DFT results

At the PBE level, ZnGeN2 (zinc germanium dinitride) (space group No. 160) (applied [11-20]–[1-100] shear of +2.25%) shows an energy relative to the unstrained cell of 1.438 meV/atom and a shear stress of 1.763 GPa.

At the PBEsol level, Mo2N (dimolybdenum nitride) (space group No. 162) shows a density of 9.543 g/cm³, a mean distance to the nearest neighbour of 2.057 Å, a lattice constant a of 5.098 Å, a lattice constant c of 4.776 Å and a mean distance from the Mo site to its 3 nearest neighbours of 2.075 Å. As measured, Mo2N (cubic, Fm-3m) has a density of 9.46 g/cm³ (298 K).